Simulation summary

Crystal; Symmetry; Case; Functional; Remark; Result; measured
BaO2(001) [I4/mmm]/SrTiO3(100) [Pm-3m] heterojunction; -; -; r2SCAN+rVV10 with HSE06 band edges; -; "valence band offset ΔEv (positive if lower in SrTiO3) 0.765 eV; conduction band offset ΔEc (positive if lower in SrTiO3) 1.29 eV"; -
BaMg2P2(10-11) [P-3m1] with a NiAl(110) [Pm-3m] overlayer; -; -; r2SCAN+rVV10; -; "smallest cross-interface atomic separation 2.43 Å; potential step due to the interface dipole 2.37 eV"; -
Fm-3m Ca(111) on Fm-3m CoSi2(111); -; -; r2SCAN+rVV10; -; "ideal work of separation (W_sep) 2.88 J m-2; smallest cross-interface atomic separation 2.89 Å; work function of Ca minus that of CoSi2 -2.07 eV"; -
Ca3SiO(001) [Pnma] with a RbYS2(10-11) [R-3m] overlayer; -; -; r2SCAN+rVV10; -; "ideal work of separation (W_sep) 0.618 J m-2; smallest cross-interface atomic separation 2.74 Å; potential step due to the interface dipole -0.538 eV"; -
AgScSe2(0001) [P-3m1] with a Bi4O7(010) [P-1] overlayer; -; -; r2SCAN+rVV10; -; "ideal work of separation (W_sep) 1.15 J m-2; smallest cross-interface atomic separation 2.34 Å; potential step due to the interface dipole -1.00 eV"; -
C(110) [Fd-3m] with a LuN(100) [Fm-3m] overlayer, coincidence cell 2; -; -; r2SCAN+rVV10; -; smallest cross-interface atomic separation 2.45 Å; -
bilayer with HfS2 on top of BiI3; -; -; r2SCAN+rVV10 with HSE06 band edges; -; conduction band offset ΔEc (positive if lower in BiI3) -0.223 eV; -
Zr2Nb2C3; C2/m, no. 12; (001) slab; r²SCAN; -; surface energy γ 2.32 J m-2; -
Ba3Lu4O9; R32, no. 155; (02-27) slab; r²SCAN; -; surface energy γ 1.06 J m-2; -
Ni3Si(100) [Pm-3m]/SrZnF4(001) [I4_1/a] contact; -; -; r2SCAN+rVV10 with HSE06 band edges; this method failed a lab check: a barrier's change between two metals on one substrate; "Schottky barrier height for electrons 1.48 eV; Schottky barrier height for holes 6.18 eV"; -
F-43m InSb(110) on Pnma CaTiO3(001); -; -; r2SCAN+rVV10; -; "ideal work of separation (W_sep) 0.379 J m-2; smallest cross-interface atomic separation 2.21 Å; potential step due to the interface dipole 0.531 eV"; -
1L-PtSe2 contacted by ZrSiS; -; -; r2SCAN+rVV10 with HSE06 band edges; this method failed a lab check: a barrier's change between two contacts, against spectra; "Schottky barrier height for electrons 0.827 eV; Schottky barrier height for holes 0.914 eV"; -
Pd2Si–SiGe(110) interface; -; -; r2SCAN with HSE06 band edges; -; "Schottky barrier height for electrons 0.762 eV; Schottky barrier height for holes 0.273 eV"; -
TiPtSn(110) [F-43m]/ZrO2(100) [P4_2/nmc] heterojunction; -; -; r2SCAN+rVV10 with HSE06 band edges; -; "valence band offset ΔEv (positive if lower in ZrO2) 3.88 eV; conduction band offset ΔEc (positive if lower in ZrO2) -0.604 eV"; -
Pt(111) [Fm-3m]/AlN(11-20) [P6_3mc] contact; -; -; r2SCAN+rVV10 with HSE06 band edges; this method failed a lab check: a barrier's change between two metals on one substrate; "Schottky barrier height for electrons 3.42 eV; Schottky barrier height for holes 2.23 eV"; Pt on AlN: Schottky barrier for electrons 0.9 eV (film, 293 K, apparent barrier, ideality factor 5.5, inhomogeneous interface, 2 nm GaN cap, Si-doped, I-V)
bilayer with PtTeSe on top of ZrSSe; -; -; r2SCAN+rVV10; -; "adhesion energy 14.5 meV/Å^2; interlayer distance d 3.37 Å; interface dipole barrier -0.0424 eV"; -
ZrSe2(0001) [P-3m1] with a MgGeN2(100) [Pna2_1] overlayer; -; -; r2SCAN+rVV10; -; "ideal work of separation (W_sep) 0.502 J m-2; smallest cross-interface atomic separation 2.09 Å; potential step due to the interface dipole -0.608 eV"; -
MoSe2(0001) [P6_3/mmc] with a Pd(111) [Fm-3m] overlayer; -; -; r2SCAN+rVV10; -; "smallest cross-interface atomic separation 2.48 Å; potential step due to the interface dipole 0.433 eV"; -
IrO2–GaP(110) interface; -; -; r2SCAN with HSE06 band edges; "this method failed a lab check: a barrier's change between two contacts on one III–V crystal; this method failed a lab check: a barrier's change between two nitrides or other such compounds on Si or Ge"; "Schottky barrier height for electrons 0.284 eV; Schottky barrier height for holes 1.95 eV"; -
Ra2CaO3; P-3m1, no. 164; -; r²SCAN; -; "modulus of rigidity (G) 35 GPa; Young's modulus 92 GPa"; -
C2/m NbTe2(10-1) on Fm-3m KH(100); -; -; r2SCAN+rVV10; -; "smallest cross-interface atomic separation 2.93 Å; potential step due to the interface dipole 1.20 eV"; -
ZrO2(101) (tetragonal zirconia structure)–Ir(001) interface; -; -; r2SCAN+rVV10; this method failed a lab check: a work of adhesion's change between two substrates; "separation work 1.65 J m-2; adhesion work (no more than twice the surface energy of the metal) 1.65 J m-2; Young–Dupré contact angle 122 deg"; -
RbCl(110) [Fm-3m]/Na5NpO6(010) [C2/m] heterojunction; -; -; r2SCAN+rVV10 with HSE06 band edges; -; "valence band offset ΔEv (positive if lower in Na5NpO6) -1.69 eV; conduction band offset ΔEc (positive if lower in Na5NpO6) 1.67 eV"; -
Al4C3(0001) [R-3m]/ThOTe(001) [P4/nmm] heterojunction; -; -; r2SCAN+rVV10 with HSE06 band edges; -; "valence band offset ΔEv (positive if lower in ThOTe) 0.205 eV; conduction band offset ΔEc (positive if lower in ThOTe) 1.81 eV"; -
KCl(110) (rock salt structure)–Ni(001) interface; -; -; r2SCAN+rVV10; this method failed a lab check: a work of adhesion's change between two substrates; "separation work 0.660 J m-2; adhesion work (no more than twice the surface energy of the metal) 0.661 J m-2; Young–Dupré contact angle 141 deg"; -
P-3m1 BaMg2Sb2(0001) on P2/c ScTaO4(010); -; -; r2SCAN+rVV10; -; "ideal work of separation (W_sep) 0.775 J m-2; smallest cross-interface atomic separation 2.04 Å; potential step due to the interface dipole 0.589 eV"; -
Ag(100) [Fm-3m]/CsH(100) [Fm-3m] contact; -; -; r2SCAN+rVV10 with HSE06 band edges; this method failed a lab check: a barrier's change between two metals on one substrate; "Schottky barrier height for electrons 0.335 eV; Schottky barrier height for holes 2.89 eV"; -
zinc-blende CdSe; -; -; derived from HSE06 and from an estimate of the branch point (r2SCAN+rVV10); -; shifted BPE referenced to the top of the valence band 1.499 eV; -
Pnnm Zr2Se(010) on P-3m1 ZrS2(0001); -; -; r2SCAN+rVV10 with HSE06 band edges; this method failed a lab check: a barrier's change between two metals on one substrate; "Schottky barrier height for electrons 0.148 eV; Schottky barrier height for holes 1.52 eV"; -
WSe2(0001) [P6_3/mmc]/GaAs(100) [F-43m] heterojunction, coincidence cell 2; -; -; r2SCAN+rVV10 with HSE06 band edges; -; "valence band offset ΔEv (positive if lower in GaAs) -0.573 eV; conduction band offset ΔEc (positive if lower in GaAs) -0.463 eV"; -
Fm-3m TaN(100) on C2/c LuNbO4(110); -; -; r2SCAN+rVV10; -; "smallest cross-interface atomic separation 2.09 Å; potential step due to the interface dipole 0.822 eV"; -
AlInN2(010) [Pmc2_1] [wurtzite (10-10)] with a TaN(10-10) [P-6m2] overlayer; -; -; r2SCAN+rVV10; -; "smallest cross-interface atomic separation 1.93 Å; potential step due to the interface dipole 2.11 eV"; -